{"formula": "hexagonal lanthanum(III) oxide", "sg": "P-3m1, no. 164", "case": "Al–Al defect pair (Al_{La}–Al_{La}), charge +1, spin 1/2, about C1 symmetry, nucleus: La with 7 O at 2.35 to 2.88 Å, 2.75 Å from the atom with the most spin, mean of 2 alike", "xc": "HSE06", "remark": "the isotropic part lacks core polarization", "isotropic hyperfine constant a_iso of ¹³⁹La [MHz]": -14.6, "¹³⁹La dipolar hyperfine term A_dip (A∥ = A_iso + 2A_dip) [MHz]": -1.02}